First-principles data

| Crystal | Space group | Theory | Remark | Result |
|---|---|---|---|---|
| ZrNiSi₄ | No. 166 | r2SCAN | doubtful: the average over energy may be far from the value at the Fermi level itself, and can even change the other way | D(E) averaged from about 0.2 eV below to about 0.2 eV above E_F 0.261 states/eV per atom |
| MgZnSi | No. 216 | LDA (VWN) | - | D(E) averaged from about 0.2 eV below to about 0.2 eV above E_F 0.179 states/eV per atom; mean carrier speed at the Fermi energy 7.741 10⁵ m/s |